First-principles data

| compound | space group | functional | result |
|---|---|---|---|
| NbHf₄C₄N | Cm | r²SCAN | formation energy from the elements -1.20 eV atom⁻¹ |
| Cu3AuTe2 | I4132 | HSE | calculated E_gap 0.10 eV |